Simulation summary

## Al3Ni5 (Cmmm), Ni vacancy (V_Ni), mmm site, 2 equivalent positions per conventional cell, b axis longer than a
RPBE + dilute-defect thermodynamics with r²SCAN vibrations results
remark: the same calculation in r2SCAN missed its lab check on diffusion in compounds
log10 of the equilibrium defect concentration per lattice site at 400 °C in the stoichiometric crystal: -9.8
log₁₀ of the thermal-equilibrium defect concentration per lattice site at 400 °C for an 0.2 at.% Al excess: -9.3
log₁₀ of the thermal-equilibrium defect concentration per lattice site at 400 °C for an 0.2 at.% Ni excess: -10.2

## TiSi2 (Cmcm), Ti vacancy
PBEsol + dilute-defect thermodynamics with r²SCAN vibrations results
remark: the same calculation in r2SCAN missed its lab check on diffusion in compounds
log10 of the equilibrium defect concentration per lattice site at 400 °C in the stoichiometric crystal: -7.9
log₁₀ of the thermal-equilibrium defect concentration per lattice site at 400 °C for an 0.2 at.% Si excess: -2.5
log₁₀ of the thermal-equilibrium defect concentration per lattice site at 400 °C for an 0.2 at.% Ti excess: -16.4

## RhAl (Pm-3m), Rh vacancy
RPBE + dilute-defect thermodynamics with r²SCAN vibrations results
remark: the same calculation in r2SCAN missed its lab check on diffusion in compounds
log10 of the equilibrium defect concentration per lattice site at 400 °C in the stoichiometric crystal: -7.1
log₁₀ of the thermal-equilibrium defect concentration per lattice site at 400 °C for an 0.2 at.% Al excess: -2.4
log₁₀ of the thermal-equilibrium defect concentration per lattice site at 400 °C for an 0.2 at.% Rh excess: -11.8

## YAl3 (P63/mmc), antisite–interstitial pair (Y_Al + Al_i), most stable of the geometries considered
r²SCAN + dilute-defect thermodynamics with r²SCAN vibrations results
remark: not checked against measurements
log10 of the equilibrium defect concentration per lattice site at 400 °C in the stoichiometric crystal: -37.0
log₁₀ of the thermal-equilibrium defect concentration per lattice site at 400 °C for an 0.2 at.% Al excess: -43.8
log₁₀ of the thermal-equilibrium defect concentration per lattice site at 400 °C for an 0.2 at.% Y excess: -24.2